{"formula": "baddeleyite (ZrO2)", "case": "Ce replacing Zr", "xc": "r2SCAN with HSE06 band edges", "remark": "less sure for a partly filled d or f shell; the carriers may be the host's own; a charge may not be stable; the host's gap may be too narrow; not checked against measurements", "transition level above valence band (+2/0) [eV]": 0.45, "transition level below conduction band (+2/0) [eV]": 4.75}
{"formula": "beta-Si3N4", "sg": "P6_3/m", "case": "defect pair of a H interstitial defect and P replacing Si, total magnetic moment 1 μB for q = -1 and 0 μB for q = -2", "xc": "DD-r2SCAN", "remark": "it has rearranged away from the named sites; one charge is never the lowest (negative U); such values missed their lab check", "relaxation energy (charge -1, from the geometry of charge -2) [eV]": 1.34, "Huang Rhys factor (charge -1, from the geometry of charge -2)": 26, "effective phonon energy (charge -1, along the -1/-2 configuration coordinate) [meV]": 46, "relaxation energy (charge -2, from the geometry of charge -1) [eV]": 1.26, "Huang Rhys factor (charge -2, from the geometry of charge -1)": 21, "effective phonon energy (charge -2, along the -1/-2 configuration coordinate) [meV]": 53}
{"formula": "single W adatom on the W_0.75Mg_0.25 surface alloy on W(110) (alloyed in the top layer only)", "xc": "r2SCAN+rVV10", "remark": "the added element's arrangement is assumed", "distance to the nearest W atom (at its lowest site) [Å]": 2.48, "height above the clean surface's outermost atom (at its lowest site) [Å]": 1.12, "Bader charge (at its lowest site) [e]": -0.52, "magnitude of its Hirshfeld spin moment (at its lowest site) [μB]": 0.00}
{"formula": "self-trapped holes (a peroxide at charge +2) in amorphous In-Ga oxide (In:Ga = 1:1)", "case": "on atoms within a few Å of an O site at the top of the valence band, originally bonded to In at 2.00 Å, In at 2.04 Å, Fermi level at the conduction band minimum, against the perfect film", "xc": "HISS", "remark": "a learned potential made the glass; not checked against measurements, and a related check on crystals missed; a single hole may be bound too weakly; one site in one model", "formation energy (charge +1) [eV]": 2.21}
{"formula": "amorphous indium gallium zinc oxide with an atomic ratio of In:Ga:Zn = 4:2:3", "case": "O atom (bonded to 1 In, 1 Ga and 1 Zn at 1.79 to 2.05 Å), undefected host, quenched structure no. 2", "xc": "LAK on r2SCAN geometries", "remark": "such values missed their lab check; a learned potential made the glass; the sign means little, as η is near 1", "quadrupole coupling C_Q of ¹⁷O [MHz]": -3.34}
{"formula": "cubic In2O3", "case": "Ir replacing In, most favourable atomic arrangement for each defect charge", "xc": "DD-r2SCAN", "remark": "the supercell may bias an open shell's anisotropy; not checked against measurements", "lowest principal value of the elastic dipole (positive if it expands the crystal) (charge +1, Fermi level at the valence band top) [eV]": -7.0, "middle principal value of the elastic dipole (positive if it expands the crystal) (charge +1, Fermi level at the valence band top) [eV]": -6.3, "highest principal value of the elastic dipole (positive if it expands the crystal) (charge +1, Fermi level at the valence band top) [eV]": -5.1}
{"formula": "a-InZnO (In:Zn = 1:3)", "case": "O atom (bonded to 4 Zn; 3.73 Å from the defect) at an O vacancy holding one H (charge +1; as H on metal; the missing O was bonded to 2 In and 2 Zn; nearest metals In at 2.1 Å, Zn at 2.2 Å, In at 2.5 Å, Zn at 2.7 Å and Zn at 2.7 Å)", "xc": "DFT-r2SCAN", "remark": "such values missed their lab check; a learned potential made the glass; the sign means little, as η is near 1", "quadrupole coupling C_Q of ¹⁷O [MHz]": 2.96, "field-gradient asymmetry η": 0.94}
{"formula": "LuSi", "sg": "Cmcm", "case": "off-center Si on Lu's site", "xc": "LAK + defect scattering theory", "remark": "not checked against measurements", "residual resistivity in the dilute limit (averaged over directions) [μΩ cm per at.%]": 44.1}
{"formula": "Br/Mo3Si(110) adlayer system with atomic Br on the Si termination", "case": "supercell area of 1.35 nm²", "xc": "r2SCAN+rVV10//rev-vdW-DF2", "remark": "not checked against measurements; at best metastable in rev-vdW-DF2", "mean formation energy per adsorbate (11.8 per nm², against Br2(g)) [eV]": -0.94}
{"formula": "intermediate in the gas-phase ligand-exchange reaction TaCl5 + Al(C2H5)3 → Ta(C2H5)Cl4 + Al(C2H5)2Cl", "case": "singlet state, old and new bonds both present", "xc": "ωB97X-D3(BJ)", "entropy at 298 K and 1 bar relative to the separated reactants [J/(mol K)]": -203.8, "Ta-H distance (additional bond between the two reactants) [Å]": 2.19, "Ta-H Mayer bond order (additional bond between the two reactants)": 0.14, "total Hirshfeld charge on the first reactant's atoms [e]": 0.03}
{"formula": "the gas-phase dissociation CuCl(CNMe)⁻ → Cu(CNMe) + Cl⁻", "case": "CNMe: methyl isocyanide", "xc": "ωB97M-V//ωB97X-D3(BJ)", "remark": "not checked against measurements", "dissociation energy at 0 K [eV]": 2.16}
{"formula": "gaseous AlHBr", "case": "name: bromohydridoaluminium", "xc": "ωB97M-V//ωB97X-D3(BJ)", "Al 3p share of the extra electron's orbital in the relaxed anion [%]": 37, "Al 3s share of the extra electron's orbital in the relaxed anion [%]": 35, "H 1s share of the extra electron's orbital in the relaxed anion [%]": 14, "Br 4p share of the extra electron's orbital in the relaxed anion [%]": 10, "share of the extra electron's orbital in the relaxed anion that lies outside the free atoms' occupied shells [%]": 4, "root-mean-square radius of the extra electron's orbital in the relaxed anion [Å]": 2.1}
{"formula": "adsorbed NO on Sc–Si-terminated ScSi(010) (lattice constants ordered c < a < b)", "xc": "detailed balance with unit sticking on optB88-vdW//rev-vdW-DF2", "remark": "the same calculation in rev-vdW-DF2 missed its lab check on binding energies", "log10 of the desorption rate constant in s⁻¹ (200 °C)": -21.4, "log10 of the desorption rate constant in s⁻¹ (300 °C)": -14.8, "log10 of the desorption rate constant in s⁻¹ (400 °C)": -10.2}
{"formula": "N(CH3)3(ads) on Cu(111)", "case": "supercell area of 0.9 nm²", "xc": "rev-vdW-DF2", "mean adsorption energy per adsorbate (negative if bound) (1.1 per nm²) [eV]": -0.82, "mean adsorption energy per adsorbate (negative if bound) (2.2 per nm²) [eV]": -0.68}
{"formula": "a-Ga2O3", "case": "O atom (neighbours Ga at 1.77 Å (which has 4 O), Ga at 1.94 Å (3 O), Ga at 1.95 Å (6 O); 3.23 Å from the defect) at an O vacancy (charge 0; the missing O was bonded to 3 Ga; nearest metals Ga at 1.7 Å, Ga at 1.9 Å, Ga at 3.1 Å, Ga at 3.2 Å and Ga at 3.7 Å)", "xc": "DFT-r2SCAN", "remark": "such values missed their lab check; a learned potential made the glass; includes a lasting rearrangement of the glass", "quadrupole coupling C_Q of ¹⁷O [MHz]": 5.03, "field-gradient asymmetry η": 0.35}
{"formula": "amorphous Ga-Zn oxide (Ga:Zn = 5:1)", "case": "Ga atom (with a share of the trapped electrons; neighbours O at 1.90, 1.90 and 1.96 Å; H at 1.86 Å; nearest metal Ga at 2.43 Å; 1.58 Å from the defect) at an O vacancy holding one H (charge -1; as H on metal; the missing O was bonded to 3 Ga; nearest metals Ga at 1.6 Å, Ga at 1.8 Å, Ga at 2.1 Å, Ga at 3.4 Å and Ga at 3.4 Å)", "xc": "DFT-r2SCAN", "remark": "not checked against measurements; a learned potential made the glass; metals trap two of the electrons, and in HSE06 such forms are almost never as stable as charge +1; without the cell's charged background, about 0.2 eV higher per unit of positive charge; with the core hole its sign may differ", "initial-state Ga 1s binding-energy shift (relative to its element's mean in the defect-free film) [eV]": 0.13, "initial-state Ga 1s binding-energy shift (relative to the same atom without the defect) [eV]": -0.11}
{"formula": "amorphous InGaZnO4", "case": "O atom (neighbours Zn at 1.90 Å (which has 3 O), Zn at 1.96 Å (4 O), In at 2.15 Å (6 O), In at 2.35 Å (6 O)), defect-free, quenched sample 8, 1 eV broadening, energy scale calibrated to ZnO's measured peak", "xc": "r2SCAN with half a core hole", "remark": "such values missed their lab check; a learned potential made the glass", "onset of the O K-edge absorption (where the cross-section reaches 0.25 Mb) [eV]": 531.84, "centroid of the O K-edge absorption (over 528 to 548 eV) [eV]": 538.65, "peak energy of the O K-edge absorption (1st of 4 peaks) [eV]": 534.1, "peak energy of the O K-edge absorption (2nd of 4 peaks) [eV]": 537.9, "peak energy of the O K-edge absorption (3rd of 4 peaks) [eV]": 541.0, "peak energy of the O K-edge absorption (4th of 4 peaks) [eV]": 545.6}
{"formula": "one Cu atom adsorbed on Ta(110) containing 25 at.% Cu in the topmost layer", "xc": "DFT-PBEsol", "remark": "the same calculation in r2SCAN+rVV10 missed its lab check on metal adatoms; the added element's arrangement is assumed", "adsorption energy from the free atom (negative if bound) [eV]": -3.861}
{"formula": "cubic Y2O3", "sg": "Ia-3", "case": "interstitial H, charge +1", "xc": "DFT-r2SCAN", "Bader charge of O (one atom 1.0 Å from the defect's centre) [e]": -1.45, "Bader charge of O (one atom 1.9 Å from the defect's centre) [e]": -1.47, "Bader charge of Y (one atom 2.3 Å from the defect's centre) [e]": 2.18, "Bader charge of Y (mean over 2 atoms 2.7 Å from the defect's centre) [e]": 2.21, "Bader charge of O (mean over 2 atoms 2.8 Å from the defect's centre) [e]": -1.46, "Bader charge of O (one atom 3.0 Å from the defect's centre) [e]": -1.47}
{"formula": "antipolar o-HfO2 (100) film (Pbca, freestanding, 6 cation layers thick)", "case": "planes indexed using lattice constants 10.0, 5.2, 5.0 Å, surface oxygen replaced by NH, 1 on each face of the 26 Å² cell", "xc": "one-shot HSE06 on r2SCAN+rVV10 orbitals and geometries", "remark": "not checked against measurements; sensitive to the arrangement of H; the k-mesh can miss a band edge", "electron affinity (from the bulk band edge, mean of both faces) [eV]": 1.71}
{"formula": "wurtzite-type Al0.67Sc0.33N containing Si at 12.5% of cation sites and charge-balancing cation vacancies at 4.17% of cation sites", "case": "zero pressure, one Al24Sc16Si6N48 SQS", "xc": "DFT (LDA)", "remark": "not checked against measurements", "lattice constant a [Å]": 3.224, "lattice constant c [Å]": 4.924}
{"formula": "TS of the oxidative addition IrH(CO)3(g) + H2(g) → IrH3(CO)3(g)", "case": "singlet PES", "xc": "ωB97X-D3(BJ)", "magnitude of the imaginary frequency [cm-1]": 222, "total Hirshfeld charge on the first reactant's atoms [e]": -0.01}
{"formula": "amorphous indium gallium zinc oxide with an atomic ratio of In:Ga:Zn = 2:2:1", "case": "O atom (bonded to 2 In, 1 Ga and 1 Zn; 3.92 Å from the defect) at interstitial H (charge -1; as a hydroxyl; nearest metals In at 2.6 Å, In at 2.6 Å, In at 2.8 Å, Zn at 3.1 Å and In at 3.2 Å)", "xc": "DFT-r2SCAN", "remark": "not checked against measurements; a learned potential made the glass; metals trap two of the electrons, and in HSE06 such forms are almost never as stable as charge +1; includes a lasting rearrangement of the glass; without the cell's charged background, about 0.2 eV higher per unit of positive charge; with the core hole its sign may differ", "initial-state O 1s binding-energy shift (relative to its element's mean in the defect-free film) [eV]": -0.08, "initial-state O 1s binding-energy shift (relative to the same atom without the defect) [eV]": -0.03}
{"formula": "layer-ordered wurtzite GaN with Sc on 16.7% of cation sites, filling one basal plane after the next adjacent one", "case": "supercell of Ga40Sc8N48, σij = 0 for all components", "xc": "DFT-PBEsol", "remark": "not checked against measurements", "static permittivity perpendicular to c (at fixed strain)": 10.89, "static permittivity along c (at fixed strain)": 11.85}
{"formula": "AlH(CH3)2F(ads) → AlH(CH3)2(ads) + F(ads) on Al-terminated Al3Ti(110)", "xc": "harmonic transition-state theory on rev-vdW-DF2", "remark": "this method missed its lab check on barriers", "log10 of the forward rate constant in s⁻¹ (200 °C)": 8.4, "log10 of the forward rate constant in s⁻¹ (300 °C)": 9.0, "log10 of the forward rate constant in s⁻¹ (400 °C)": 9.5, "log10 of the backward rate constant in s⁻¹ (300 °C, per site at unit coverages)": 12.6}
{"formula": "(100) LiF surface", "case": "reaction Li* + F* + SiI4(g) → Li vacancy + LiI(g) + SiFI3(g) at a top Li atom (originally bonded to 5 F), 1.18 nm² supercell", "xc": "RPBE//r2SCAN+rVV10", "remark": "r2SCAN+rVV10 missed its lab check on which materials etch", "overall reaction energy per atom removed [eV]": 2.35}
{"formula": "monoclinic (P21/c) Hf0.5Zr0.5O2 with Gd on 3.12% of the cation sites, Sc on 3.12% of the cation sites and compensating vacancies on 1.56% of the O sites", "case": "stress-free, one quasi-random Hf15Zr15GdScO63 cell", "xc": "r2SCAN+rVV10", "density [g/cm³]": 7.833, "effective polar phonon frequency [cm-1]": 345}
{"formula": "substitutional F on the O site in amorphous In-Ga-O (In:Ga = 2:1)", "case": "former O site (4 × In, originally 2.16, 2.17, 2.25, 2.30 Å), EF at CB edge, vs. 1/2 F2 and 1/2 O2", "xc": "DFT-HSE06", "remark": "a learned potential made the glass; not checked against measurements; one site in one model; may include the glass's own relaxation", "formation energy (charge +1) [eV]": -1.26}
{"formula": "Al-terminated θ-CuAl2(110) / Si-terminated fluorite NiSi2(111) junction", "case": "stacking from bottom to top, 4:7 coincidence cell, strain ≤ 2.5%, close-packed rows rotated by 9° from one crystal to the next", "xc": "LAK + Landauer transport", "remark": "the same calculation in r2SCAN missed its lab check on sharp joins of pure metals; an idealized interface; may not be converged; a lower structure may exist", "specific resistance [fΩ m²]": 3.37, "mean electron reflection probability (incident from the lower CuAl2) [%]": 76.4, "mean electron reflection probability (incident from the upper NiSi2) [%]": 64.9, "Landauer conductance per area [×10¹⁵ S/m²]": 0.2097}
{"formula": "CuAuSn", "sg": "I4/mmm", "case": "grain-boundary-free, perfectly rough surfaces (p = 0), orientationally averaged", "xc": "PBEsol + a Boltzmann size-effect model", "remark": "not checked against measurements; its bulk resistivity comes from a calculation that missed its lab check", "square-wire resistivity at 295 K (5 nm wide) [μΩ cm]": 34.1, "square-wire resistivity at 295 K (10 nm wide) [μΩ cm]": 22.2, "square-wire resistivity at 295 K (20 nm wide) [μΩ cm]": 16.3, "square-wire resistivity at 295 K (50 nm wide) [μΩ cm]": 12.8}
{"formula": "SiOCH, modeled as methylated amorphous SiO2 with 2.8 Si-CH3 and 1.4 OH per nm²", "case": "reaction OH* + nPrCOOH → C4H7O2* + H2O (nPrCOOH = butanoic acid), supercell area 1.45 nm², p_gas = 10 Pa", "xc": "transition-state theory on rev-vdW-DF2//r2SCAN+rVV10", "remark": "this method missed its lab check on sticking probabilities; one patch of a glass that a learned potential made; the slab may have a lower form", "Arrhenius activation energy of the reaction from the adsorbed state (250 °C) [eV]": 0.76, "log10 of the rate constant of the reaction from the adsorbed state in s⁻¹ (250 °C)": 4.8, "log10 of the reverse rate constant in s⁻¹ (250 °C)": 8.7, "log10 of the reaction probability per collision (250 °C)": -5.3}
{"formula": "NF3 adsorbed on bare α-Al2O3(0001)", "case": "coverage 0.73 per nm², intact", "xc": "r2SCAN+rVV10", "remark": "at best metastable, as a reacted form is lower in r2SCAN+rVV10", "shortest bond from adsorbate N to surface Al [Å]": 2.15, "largest change in F-N bond length on adsorption [Å]": -0.021}